Formula	Symmetry	Case	Method	Result
monoclinic gallium(III) oxide	-	+1.12% shear, axes [001] and [010]	GGA-PBEsol	avg. NN distance r$_{NN}$ 1.868 Å; distance from oxygen to the closest atom in its first coordination shell 1.839 Å; largest O–ligand distance in the first coordination shell 2.093 Å
CaSnO2	P4mm	on the lattice of PbSnO2	PBE+D3(BJ)	avg. NN distance r$_{NN}$ 2.207 Å; average nearest-neighbor distance at the 4-coordinate Ca site 2.253 Å
In2SeS	P-6m2	+1.6% biaxial strain in the (0001) plane, other dimensions held	PBE+D3(BJ)	avg. NN distance r$_{NN}$ 2.609 Å; distance from indium to the closest atom in its first coordination shell 2.565 Å; largest In–ligand distance in the first coordination shell 2.802 Å
Ga$_{3}$Al$_{2}$P$_{5}$	R3m, no. 160	constrained to the Ga$_{3}$Al$_{2}$As$_{5}$ lattice	GGA-PBE	avg. NN distance r$_{NN}$ 2.484 Å; average nearest-neighbor distance at the 4-coordinate P site 2.486 Å
Pt2AuAg	P2/m	+1.8% shear strain between [010] and [001]	GGA-PBEsol	avg. NN distance r$_{NN}$ 2.782 Å; distance from gold to the closest atom in its first coordination shell 2.782 Å; largest Au–ligand distance in the first coordination shell 2.863 Å
zinc oxide	-	+3% equibiaxial strain in (11$\bar{2}$0), other strain components zero	GGA-PBE	avg. NN distance r$_{NN}$ 2.040 Å; distance from zinc to the closest atom in its first coordination shell 2.040 Å; largest Zn–ligand distance in the first coordination shell 2.056 Å
HfTi$_{8}$	Amm2, no. 38	+2% equibiaxial strain in (001), other strain components zero	GGA-PBEsol	avg. NN distance r$_{NN}$ 2.705 Å; distance from hafnium to the closest atom in its first coordination shell 2.700 Å; largest Hf–ligand distance in the first coordination shell 3.068 Å
Sr$_{2}$PbHf$_{3}$O$_{9}$	P4/mmm, no. 123	+2.4% shear, axes [100] and [001]	GGA-PBE	avg. NN distance r$_{NN}$ 2.233 Å; distance from hafnium to the closest atom in its first coordination shell 2.065 Å; largest Hf–ligand distance in the first coordination shell 2.083 Å
Cu$_{2}$FeGeS$_{4}$	Fmm2, no. 42	+4.5% shear, axes [010] and [001]	GGA-PBE	avg. NN distance r$_{NN}$ 2.288 Å; distance from iron to the closest atom in its first coordination shell 2.284 Å; largest Fe–ligand distance in the first coordination shell 2.312 Å
GeSi$_{2}$O$_{6}$	C2, no. 5	+3% shear, axes [010] and [100]	GGA-PBEsol	avg. NN distance r$_{NN}$ 1.638 Å; distance from oxygen to the closest atom in its first coordination shell 1.621 Å; largest O–ligand distance in the first coordination shell 1.745 Å
InGa$_{3}$Al$_{2}$N$_{6}$	Cm, no. 8	+3% equibiaxial strain in (010), other strain components zero	GGA-PBEsol	avg. NN distance r$_{NN}$ 1.965 Å; distance from gallium to the closest atom in its first coordination shell 1.953 Å; largest Ga–ligand distance in the first coordination shell 2.042 Å
shandite-type Co$_{3}$InSnS$_{2}$	-	+0.75% shear, axes [11$\bar{2}$0] and [0001]	GGA-PBE	avg. NN distance r$_{NN}$ 2.315 Å; distance from sulfur to the closest atom in its first coordination shell 2.163 Å; largest S–ligand distance in the first coordination shell 2.168 Å
Pd$_{2}$Cu$_{2}$InSnBi$_{2}$	P3m1, no. 156	+2.25% shear, axes [1$\bar{1}$00] and [0001]	r²SCAN	avg. NN distance r$_{NN}$ 2.677 Å; distance from bismuth to the closest atom in its first coordination shell 2.737 Å; largest Bi–ligand distance in the first coordination shell 2.853 Å
Sc$_{3}$AlB$_{2}$N$_{6}$	Amm2, no. 38	constrained to the Ga$_{3}$AlB$_{2}$N$_{6}$ lattice	rev-vdW-DF2	avg. NN distance r$_{NN}$ 1.668 Å; average nearest-neighbor distance at the 3-coordinate Sc site 1.737 Å
Hf$_{4}$ZrSe$_{10}$	-	2D form, in-plane strain: +1.2%, biaxial	r²SCAN	avg. NN distance r$_{NN}$ 2.680 Å; thickness d from the bottommost to the topmost atom 3.075 Å; distance from hafnium to the closest atom in its first coordination shell 2.677 Å; largest Hf–ligand distance in the first coordination shell 2.683 Å
TaW$_{3}$Si$_{8}$	I4/mmm, no. 139	+3% strain along the [001] axis, no transverse cell relaxation	GGA-PBE	avg. NN distance r$_{NN}$ 2.663 Å; distance from tantalum to the closest atom in its first coordination shell 2.669 Å; largest Ta–ligand distance in the first coordination shell 2.747 Å
CdRh$_{2}$O$_{4}$	Fd$\bar{3}$m, no. 227	constrained to the ZnRh$_{2}$O$_{4}$ lattice	GGA-PBE	avg. NN distance r$_{NN}$ 2.032 Å; average nearest-neighbor distance at the 4-coordinate Cd site 2.121 Å
NbCo$_{2}$Pt	P4/mmm, no. 123	+2% strain along the [110] axis, no transverse cell relaxation	GGA-PBEsol	avg. NN distance r$_{NN}$ 2.621 Å; distance from platinum to the closest atom in its first coordination shell 2.621 Å; largest Pt–ligand distance in the first coordination shell 2.732 Å
MoReS$_{4}$	-	2D form, in-plane strain: -1.6%, biaxial	GGA-PBE	avg. NN distance r$_{NN}$ 2.393 Å; thickness d from the bottommost to the topmost atom 3.329 Å; distance from molybdenum to the closest atom in its first coordination shell 2.407 Å; largest Mo–ligand distance in the first coordination shell 2.455 Å
stishovite (SiO2)	P42/mnm	+2.25% shear strain between [001] and [110]	LDA	avg. NN distance r$_{NN}$ 1.755 Å; distance from oxygen to the closest atom in its first coordination shell 1.748 Å; largest O–ligand distance in the first coordination shell 1.802 Å
orthorhombic potassium thioantimonate	-	+2% equibiaxial strain in (001), other strain components zero	GGA-PBE	avg. NN distance r$_{NN}$ 2.706 Å; distance from sulfur to the closest atom in its first coordination shell 2.369 Å; largest S–ligand distance in the first coordination shell 2.378 Å
HgZnS$_{2}$	R3m, no. 160	+3% equibiaxial strain in (0001), other strain components zero	GGA-PBE	avg. NN distance r$_{NN}$ 2.456 Å; distance from zinc to the closest atom in its first coordination shell 2.366 Å; largest Zn–ligand distance in the first coordination shell 2.494 Å
magnesium oxide	R$\bar{3}$m, no. 166	constrained to the MnO lattice	GGA-PBEsol	avg. NN distance r$_{NN}$ 2.185 Å; average nearest-neighbor distance at the 6-coordinate Mg site 2.185 Å
ScTaNb$_{2}$Mn$_{2}$	Imm2, no. 44	-3% equibiaxial strain in (001), other strain components zero	GGA-PBEsol	avg. NN distance r$_{NN}$ 2.601 Å; distance from niobium to the closest atom in its first coordination shell 2.495 Å; largest Nb–ligand distance in the first coordination shell 2.971 Å
TaWCN	P31m, no. 157	constrained to the TaNbCN lattice	GGA-PBEsol	avg. NN distance r$_{NN}$ 2.214 Å; average nearest-neighbor distance at the 6-coordinate W site 2.197 Å
Si2CGe	P3m1	-3.6% uniaxial strain along [0001], other dimensions held	r²SCAN	avg. NN distance r$_{NN}$ 2.011 Å; distance from carbon to the closest atom in its first coordination shell 1.877 Å; largest C–ligand distance in the first coordination shell 2.052 Å
Pt$_{3}$NiSi$_{4}$	Pmc2$_{1}$, no. 26	+1.5% equibiaxial strain in (001), other strain components zero	GGA-PBE	avg. NN distance r$_{NN}$ 2.408 Å; distance from nickel to the closest atom in its first coordination shell 2.385 Å; largest Ni–ligand distance in the first coordination shell 2.954 Å
YSc$_{2}$InN$_{4}$	I$\bar{4}$m2, no. 119	+2% equibiaxial strain in (001), other strain components zero	GGA-PBE	avg. NN distance r$_{NN}$ 2.277 Å; distance from nitrogen to the closest atom in its first coordination shell 2.228 Å; largest N–ligand distance in the first coordination shell 2.441 Å
NbSSe	P3m1	+2.4% biaxial strain in the (0001) plane, other dimensions held	PBE+D3(BJ)	avg. NN distance r$_{NN}$ 2.536 Å; distance from sulfur to the closest atom in its first coordination shell 2.478 Å; largest S–ligand distance in the first coordination shell 2.498 Å
TiSiC2	P3m1	on the lattice of TaSiC2	GGA-PBEsol	avg. NN distance r$_{NN}$ 1.962 Å; average nearest-neighbor distance at the 4-coordinate Ti site 2.040 Å
TaW6Mo	R-3m	+4.5% shear strain between [0001] and [1-100]	r²SCAN	avg. NN distance r$_{NN}$ 2.731 Å; distance from tungsten to the closest atom in its first coordination shell 2.728 Å; largest W–ligand distance in the first coordination shell 2.809 Å
TaWCo6	P4/mmm	-3.6% uniaxial strain along [110], other dimensions held	GGA-PBE	avg. NN distance r$_{NN}$ 2.463 Å; distance from tantalum to the closest atom in its first coordination shell 2.463 Å; largest Ta–ligand distance in the first coordination shell 2.561 Å